DFT results

HSE run on RbO4Br in Pnma, (100) facet, 14.1 Å thick film finished: average nearest-neighbor distance ⟨dNN⟩ = 1.836 angstrom, slab thickness between the outermost nuclei = 13.49 angstrom, minimum distance between any two atoms = 1.603 angstrom
r²SCAN run on W4MoAl2 in R-3m finished: computed VBM–CBM gap = 0.0 eV
HISS+SOC run on NaRaIrH6 in F-43m, (110) surface, 11.2 Å film finished: IP = 5.4 eV
GGA-PBEsol run on AgMgAuPt in P2/m (remark: doubtful) finished: electronic DOS in a window of about ±0.4 eV centered on the Fermi energy = 0.359 states/eV per atom